{"compound": "Bi₄As₂S₃", "space_group": "No. 164", "system": "Se replacing S (3-fold site), 1 in every 12 substituted", "method": "HSE06+D3(BJ)", "calculated largest Eg near the Fermi energy [eV]": 0.859, "calculated energy gap between occupied and unoccupied states [eV]": 0.859}